DFT results

gaseous Ir(C2H4), name: (ethylene)iridium; r2SCAN-D4//ωB97X-D3(BJ) (remark: not checked against measurements; a ground state's spin is unsure); AEA 0.76 eV; E(neutral) − E(anion) at the anion's equilibrium geometry 0.75 eV
Sn ad-cluster of 2 atoms on Ru(0001), lowest-lying isomer found, unreacted with the support; PBEsol (remark: the same calculation in r2SCAN+rVV10 missed its lab check; the program warned about an electronic state); E_bind per atom, free-atom reference (positive = stable) 4.87 eV